crystal, symmetry, system, functional, result, experimental value
D022-Mn3Ga, I4/mmm, -1% uniaxial strain along [001], PET-OMat-S (machine-learned potential), atomic volume 12.4 Å³ per atom, -
orthorhombic S, "Cmcm, no. 63", -, optB86b-vdW, theoretical band gap 1.02 eV, S (Fddd): band gap 2.5 eV